Computed values

## monoclinic zirconium(IV) oxide [P21/c], pair made of a N-on-O substitution and a Ca-on-Zr substitution (N_O–Ca_Zr), charge +2, spin 1/2, on the O site with 3 Zr at a mean 2.09 Å, about C1 symmetry, nucleus: Zr with 7 O at 2.03 to 2.27 Å and 1 N at 2.58 Å, 2.58 Å from the atom with the most spin
HSE results
remark: the isotropic part is numerically unsure by about 3 MHz; the isotropic part lacks core polarization
isotropic component of the ⁹¹Zr hyperfine tensor: -11.2 MHz

## aqueous-phase complexation reaction Sb(H2PO4)(OH)2(H2O)2 + H3PO4 ⇌ Sb(H2PO4)2(OH)(H2O) + 2 H2O, ligand, in any protonation state: phosphate
ωB97M-V/SMD//B3LYP-D4 with no outer waters results
remark: not checked against measurements, and ωB97M-V/SMD's mean absolute error on binding constants is 9.3 log units
log K value for the reaction at 25 °C: 4.5
standard Gibbs free energy of reaction at 25 °C: -25.9 kJ mol⁻¹

## BiSbTe3 [P2/m], H on Te's site, an ordered alloy, on the 2n site with 1 Sb + 2 Bi neighbours at a mean 3.04 Å
r²SCAN+rVV10 results
Bader charge of the H atom in charge state +1: -0.35 e
Bader charge of the H atom in charge state -1: -0.33 e

## thermal ALD of TiSi2 on Si-terminated C49-TiSi2(021) (axes a < c < b) from Ti(CH3CH(CH3)O)4, then SiCl4, then H2, doses: 10 Pa for 2 s then 100 Pa for 10 s then 100 Pa for 10 s, with 5 s purges
a mean-field microkinetic model on rev-vdW-DF2 (worse than guessing on published processes) results
remark: this model missed its lab check; growth from the precursor alone may be false; the model has no sink for the precursor's carbon, so any that stays limits growth; no growth of TiSi2, with solid C favoured; that may be false, as this functional puts deposition too far uphill
net number of Si atoms deposited per unit area per cycle at 100 °C: 0.00 atoms/nm²
net number of Ti atoms deposited per unit area per cycle at 100 °C: 0.00 atoms/nm²

## (Zn, Zr) co-doped layered hexagonal Al0.75Sc0.25N with 2.08% Zn and 2.08% Zr on the cation sites, layers held flat, stress-free, one quasi-random Al34Sc12ZrZnN48 cell
HSE06 on r²SCAN+rVV10 geometries results
remark: this method missed its lab check
computed band gap (counting any defect levels): 3.06 eV

## reaction HCOOH* → HCO* + OH* on Rh(111) precovered with 1.9 (MeCp) per nm², 1.57 nm² cell
r²SCAN+rVV10//rev-vdW-DF2 results
remark: the same calculation in rev-vdW-DF2 missed its lab check on clean surfaces' barriers; the slab's lower magnetic state isn't used
barrier height from the adsorbed reactant to the transition state: 0.29 eV
activation energy of the reverse reaction from the separately adsorbed products: 0.65 eV

## loss of H⁺ from [Au(NH2OH)(H2O)]⁺ to give [Au(NH2OH)(OH)] in water, ligand, in any protonation state: hydroxylamine
ωB97M-V/SMD//B3LYP-D4 with 12 explicit outer waters results
remark: this method missed its lab check; the method's mean absolute error on like measurements is 1.6 log units
−log₁₀ K_a (T = 25 °C): 6.6
standard Gibbs free energy of reaction at 25 °C: 37.9 kJ mol⁻¹

## α-cristobalite SiO2(101) with 4.9 Q³ silanols/nm², C atom (in C5H12CuNO; bonded to 2 H, N and C) of the adsorbed product of the step O-H* + Cu(dmap)2 → O-Cu(dmap)* + Hdmap (dmap = 1-dimethylamino-2-propoxo), coverage 0.61 per nm²
r²SCAN ΔSCF on r²SCAN+rVV10 geometries results
remark: its lab check passed, but had no case like this; the product may have lower forms
C 1s binding energy (referenced to the vacuum level of the adsorbate-free surface, calibrated to one measured line): 291.96 eV

## indium gallium zinc oxide [P2/m], pair made of a Sn-on-Ga substitution and a Li-on-Zn substitution (Sn_Ga–Li_Zn), Ga and Zn ordered in rows, charge +1, spin 1/2, about C1 symmetry, nucleus: O with 2 Ga at 1.91 to 2.12 Å and 2 Zn at 1.97 to 2.01 Å, 2.69 Å from the atom with the most spin
HSE results
¹⁷O principal hyperfine coupling constant (smallest in magnitude): 0.63 MHz
¹⁷O principal hyperfine coupling constant (middle by magnitude): 0.71 MHz
largest-magnitude principal value of the ¹⁷O hyperfine tensor: -21.4 MHz
core spin-polarisation contribution to A_iso(¹⁷O): 5.94 MHz

## wurtzite ZnO co-doped with Li (16.7% of cation sites) and Ga (16.7% of cation sites), stress-free, one quasi-random Zn32Li8Ga8O48 cell
r²SCAN results
remark: not checked against measurements
electromechanical coupling coefficient k_t²: 9.2 %

## 10-cation-layer free-standing (110) slab of NaCl-type GaN (Fm-3m), 2×2 cell, with 3 H2O taken up on each face per 50 Å² cell
one-shot HSE06 on r²SCAN+rVV10 orbitals and geometries results
remark: not checked against measurements
parent-phase energy above bulk wurtzite (P63mc): 971.7 meV per cation

## amorphous HfO2 on an amorphous Al2O3 substrate, Al atom (bonded to 5 O at 1.80 to 2.00 Å; 2.6 Å from the defect's centre; 3.3 Å into the amorphous Al2O3 from the interface) at an O vacancy (charge +2; 3.1 Å into the amorphous Al2O3 from the interface) in a stack
HSE06 ΔSCF results
remark: atoms' shifts narrowly missed their lab check; one small model of the interface; atoms move off their sites; the defect has rebonded away from its first site; the frozen core made Al's shifts 12% off in test molecules
Al 2p binding energy shift with respect to the same atom without the defect: 1.23 eV

## polar orthorhombic (Pca21) Hf0.5Zr0.5O2 with N on 3.12% of the anion sites and compensating vacancies on 1.56% of the O sites, (111) film at -2% biaxial strain, one quasi-random Hf16Zr16O61N2 cell
r²SCAN+rVV10 results
CN_eff(N): 3.9
mean bond length of nitrogen atoms: 2.122 Å

## the gas-phase reaction MoOCl4 + SiH(OSiH3)3 → MoH(O)Cl3 + SiCl(OSiH3)3, second reactant: a molecular model of a hydride; surface modeled: silica
ωB97X-D3(BJ) results
entropy of reaction at 298 K and 1 bar: 27.4 J/(mol K)

## surface reaction cyclo[C(CHCH3)CHCHCHCH](ads) → cyclo[C(CCH3)CHCHCHCH](ads) + H(ads) on CoSi2(110) with mixed Co/Si termination
r²SCAN+rVV10//rev-vdW-DF2 results
remark: the same calculation in rev-vdW-DF2 missed its lab check
barrier height from the adsorbed reactant to the transition state: 1.05 eV
transition-state energy relative to the gas-phase reactant: -1.54 eV

## amorphous InGaO_x (In/Ga = 1/5), O atom (neighbours Ga at 1.89 Å (which has 5 O), Ga at 1.95 Å (6 O), Ga at 2.02 Å (5 O)), defect-free, quenched sample 8
r²SCAN results
remark: not checked against measurements; a learned potential made the glass
O 1s binding energy shift without final-state effects, relative to the O average in the defect-free film: -0.09 eV